Simulation summary

Calculations on a (001)-oriented surface of La2IrRhB2N2 (space group P-4m2) (15.0 Å thick film) with r2SCAN yield a work function of 1.8 eV.